Simulation summary

## cubic yttrium oxide, nearest-neighbor Al_Y–O_i pair, charge 0, on the Y site with 6 O at 2.25 to 2.33 Å, atom: O with 1 O at 1.49 Å, 1 Al at 1.92 Å and 2 Y at 2.46 to 2.61 Å, part of the defect
r2SCAN ΔSCF results
remark: such values missed their lab check
ΔEB(O 1s) relative to the perfect crystal: 2.70 eV
initial-state contribution to the O 1s core-level shift relative to the perfect crystal: 2.47 eV
final-state term of the O 1s CLS (referenced to the defect-free bulk): 0.23 eV

## Al(CH3)(NH2)2 + NH3 → Al(NH2)3 + CH4 (gas-phase protonolysis)
transition-state theory with Eckart tunneling on PW6B95-D3(BJ)//ωB97X-D3(BJ) results
remark: the same calculation in ωB97M-V missed its lab check on rates
base-10 logarithm of the limiting high-pressure rate constant k∞ in cm³ molecule⁻¹ s⁻¹ at 100 °C: -20.1
base-10 logarithm of the limiting high-pressure rate constant k∞ in cm³ molecule⁻¹ s⁻¹ at 200 °C: -18.7
base-10 logarithm of the limiting high-pressure rate constant k∞ in cm³ molecule⁻¹ s⁻¹ at 300 °C: -17.7
base-10 logarithm of the limiting high-pressure rate constant k∞ in cm³ molecule⁻¹ s⁻¹ at 400 °C: -17.0

## molybdenum mononitride (MoN) in Pnma, vacancy-mediated Mg diffusion, substituting for Mo, with an Mo vacancy partner, cell setting b < c < a
optB86b-vdW on r2SCAN geometries results
remark: not checked against measurements; the perfect host can distort, which makes this less sure; a structure wasn't relaxed in its final electronic state
solute–vacancy binding enthalpy at 0 K (positive when the pair is bound): 0.29 eV

## beta-silicon nitride in P63/m, nearest-neighbor C_Si–Ti_Si pair, overall spin moment 0 μB when the defect charge is 0, 1 μB when it is -1, metastable arrangement when it is -1
r2SCAN + one-dimensional multiphonon theory with HSE06 coupling results
remark: such values missed their lab check badly, and real capture can be far faster
direct multiphonon electron capture cross-section at 300 K, charge state 0: 8.3e-18 cm²